Simulation summary

crystal & case & functional & remark & adsorption energy for molecular (undissociated) adsorption, negative if favourable [eV] \\
\hline
amorphous SiO$_2$ with 4.1 OH/nm² & tricarbonyl(cycloheptatriene)molybdenum adsorbed on a full inhibitor layer of bis(dimethylamino)dimethylsilane (bound by SiMe2(NMe2)2 + H* → SiC4H12N* + C2H7N; 2.1 per nm²), 1.45 nm² cell & r2SCAN+rVV10 & not checked against measurements; one patch of a glass that a learned potential made; the slab has a lower form & -0.84 \\
bare W(110) surface & methoxo(methyl)bis(methylcyclopentadienyl)hafnium adsorbed on a full inhibitor layer of ethanol (bound by EtOH → C2H5O* + ½ H2; 6.7 per nm²), less one molecule per cell,, 1.48 nm² cell & rev-vdW-DF2//r2SCAN+rVV10 & not checked against measurements; the reference layer relaxed to a lower form & -0.58 \\
bare Ru(0001) & (cyclopentadienyl)tris(dimethylamido)hafnium adsorbed on a full inhibitor layer of hexafluoroacetylacetone (enol) (bound by Hhfac → C5HO2F6* + ½ H2; 2.5 per nm²), 1.57 nm² cell & rev-vdW-DF2//r2SCAN+rVV10 & not checked against measurements & -0.70 \\
bare Mo(110) surface & MoCl5 adsorbed on a full inhibitor layer of 1-hexyne (bound by BuCCH → C6H9* + ½ H2; 5.9 per nm²), 1.54 nm² cell & r2SCAN+rVV10 & not checked against measurements; the adsorbed precursor is ionized, so this holds only at about one per cell & -1.12 \\
TiN(100) (clean surface) & MoO2Cl2 adsorbed on a full inhibitor layer of 1,3-dimethylimidazol-2-ylidene (bound by IMe → C5H7N2* + ½ H2; 3.4 per nm²), 1.78 nm² cell & optB88-vdW//r2SCAN+rVV10 & not checked against measurements; its electronic state is in doubt & -3.22 \\
amorphous Al$_2$O$_3$ with 7.2 OH/nm² & MoCl5 adsorbed on a full inhibitor layer of hexanethiol (bound by HexSH + OH* → C6H13S* + H2O; 4.5 per nm²), 1.11 nm² cell & HSE06-D3(BJ)//r2SCAN+rVV10 & not checked against measurements; its electronic state is in doubt; one patch of a glass that a learned potential made; the adsorbed precursor has a lower state, perhaps behind a barrier; the slab has a lower form & -0.57 \\
amorphous HfO2 with 6.7 OH per nm² & bis(ethylcyclopentadienyl)ruthenium adsorbed on a full inhibitor layer of trimethoxy(propyl)silane (bound by Si(nPr)(OMe)3 + H* → SiC5H13O2* + CH4O; 2.5 per nm²), 1.19 nm² cell & HSE06-D3(BJ)//r2SCAN+rVV10 & not checked against measurements; one patch of a glass that a learned potential made & -0.74 \\
bare Co(0001) & tricarbonyl(trimethylenemethane)ruthenium adsorbed on a full inhibitor layer of 3-hexyne (bound by hexyne → C6H9* + ½ H2; 3.4 per nm²), less one molecule per cell,, 1.47 nm² cell & rev-vdW-DF2//r2SCAN+rVV10 & not checked against measurements; the reference layer relaxed to a lower form & -0.74 \\